DFT results

| formula | space group | functional | remark | density [g/cm³] |
|---|---|---|---|---|
| C10H6O4 | No. 43 | r²SCAN+rVV10 | - | 1.63 |
| Cs2B12Br12 | No. 148 | r²SCAN+rVV10 | - | 3.63 |
| ScRh2B3 | No. 63 | DFT-r2SCAN | - | 7.34 |
| MoIr2Zn2 | No. 65 | DFT-r2SCAN | elastically unstable | 13.7 |
| Ba2Ca(PO4)2 | No. 12 | DFT-r2SCAN | elastically unstable | 3.76 |
| GdNi7O12 | No. 204 | r²SCAN+U | - | 6.75 |
| Ba2ScPd4Sn3 | P-4m2 | DFT-r2SCAN | - | 7.51 |
| Y3Ir | No. 63 | DFT-r2SCAN | - | 6.98 |
| Sr2Pt4AuSb3 | No. 115 | DFT-r2SCAN | - | 11 |
| CaPt6CuB2 | P6/mmm | DFT-r2SCAN | elastically unstable | 14.7 |
| Sb3Te2 | R-3m | r²SCAN+rVV10 | elastically unstable | 6.60 |
| CaTi2O5 | No. 5 | DFT-r2SCAN | - | 3.77 |
| NbC2H6SeCl5 | No. 36 | r²SCAN+rVV10 | - | 2.48 |
| CaMgAgGa2 | I-4m2 | DFT-r2SCAN | elastically unstable | 4.93 |
| Fe2CoAl | No. 99 | DFT-r2SCAN | - | 6.95 |
| BaCr4Sb2O12 | I4/m | r²SCAN+U | elastically unstable | 5.61 |